{"compound": "4H-carborundum", "system": "Y replacing Si, 4H polytype, quasi-cubic (k) Si site, charge -1, no free-carrier scattering, 1e20 defects/cm³, averaged over directions", "method": "PBEsol (partly with r2SCAN force constants) + T-matrix and Boltzmann transport", "remark": "the same calculation in r2SCAN missed its lab check on dopants that give free carriers; from a small supercell, whose images affect the defect strongly", "lattice thermal conductivity at room temperature with defect scattering from the mass difference only [W/m·K]": 192}